Ag2VAsO6 (No. 2), Hf dopant on a vanadium site (Hf_V), sublattice concentration 1/4 | r2SCAN+D3(BJ) | net spin moment of the cell 1 μB | largest spin moment on one atom 0.259 μB